Calculated properties

amorphous SiO2 with 4.1 OH per 100 Å² of surface, reaction O-[C8H11O2Si]* + MoCl5 → O-MoCl4* + [C8H11O2Si]Cl at a full inhibitor layer of trimethoxy(phenyl)silane (bound by SiPh(OMe)3 + H* → SiC8H11O2* + CH4O; 2.1 per nm²), less one molecule per cell,, in-plane cell area 1.45 nm² | optB88-vdW//r2SCAN+rVV10 (remark: not checked against measurements; one patch of a glass that a learned potential made; the reference layer relaxed to a lower form; the slab has a lower form) | transition-state energy (relative to the separated reactants) 1.08 eV | activation barrier (from the adsorbed state) 2.42 eV | reaction energy (from the separated reactants to the adsorbed products) -0.12 eV | reaction energy (from the separated reactants to the separated products) 0.52 eV
bare Ru(0001), reaction [C4H9S]* + Hf(NO3)4 → NO3* + [C4H9S]Hf(NO3)3 at a full inhibitor layer of butanethiol (bound by BuSH → C4H9S* + ½ H2; 5.7 per nm²), 1.57 nm² cell | r2SCAN+rVV10 (remark: not checked against measurements; from a constrained structure, not a true saddle) | transition-state energy (relative to the separated reactants) 3.18 eV
clean W(110) surface, reaction HfCp(NMe2)3 → C11H22HfN3* + H* (by C-H scission; HfCp(NMe2)3 = (cyclopentadienyl)tris(dimethylamido)hafnium) at a full inhibitor layer of hexafluoroacetylacetone (enol) (bound by Hhfac → C5HO2F6* + ½ H2; 2.0 per nm²), less one molecule per cell,, in-plane cell area 1.48 nm² | rev-vdW-DF2//r2SCAN+rVV10 (remark: not checked against measurements; an unconfirmed saddle) | transition-state energy (relative to the separated reactants) -1.23 eV | activation barrier (from the adsorbed state) 1.10 eV | shift of the transition-state energy by the inhibitor (inhibited less uninhibited surface, each at its best site) 1.44 eV
amorphous Si3N4 with 4.3 NH2 and 4.3 NH per nm², reaction [C6H5O]* + MoO2Cl2 → Cl* + [C6H5O]MoO2Cl at a full inhibitor layer of phenol (bound by phenol → C6H5O* + H*; 1.7 per nm²), 1.16 nm² cell | optB88-vdW//r2SCAN+rVV10 (remark: not checked against measurements; its edge-sharing tetrahedra may be unusually reactive; one patch of a glass that a learned potential made; the slab has a lower form) | transition-state energy (relative to the separated reactants) 0.62 eV | activation barrier (from the adsorbed state) 2.01 eV | reaction energy (from the separated reactants to the adsorbed products) -0.55 eV | reaction energy (from the separated reactants to the separated products) 0.56 eV
amorphous Al2O3 with 7.2 OH per 100 Å² of surface, reaction [C4H9O3P]H* + MoCl5 → [C4H9O3P]MoCl4* + HCl at a full inhibitor layer of butylphosphonic acid (bound by BuPO3H2 + OH* → PC4H10O3* + H2O; 5.4 per nm²), less one molecule per cell,, in-plane cell area 1.11 nm² | r2SCAN+rVV10 (remark: not checked against measurements; from a constrained structure, not a true saddle; one patch of a glass that a learned potential made; the reference layer relaxed to a lower form; the slab has a lower form; the true top may be higher) | transition-state energy (relative to the separated reactants) -0.79 eV | activation barrier (from the adsorbed state) 0.73 eV
amorphous HfO2 with 6.7 OH per 100 Å² of surface, reaction [C6H6N]* + HfCp2Me2 → Me* + [C6H6N]Hf(C5H5)2Me (HfCp2Me2 = bis(cyclopentadienyl)dimethylhafnium) at a full inhibitor layer of aniline (bound by aniline + OH* → C6H6N* + H2O; 4.2 per nm²), in-plane cell area 1.19 nm² | ωB97M-V//r2SCAN+rVV10 (remark: not checked against measurements; one patch of a glass that a learned potential made) | transition-state energy (relative to the separated reactants) 1.21 eV | activation barrier (from the adsorbed state) 2.02 eV | reaction energy (from the separated reactants to the adsorbed products) -0.64 eV | reaction energy (from the separated reactants to the separated products) 0.48 eV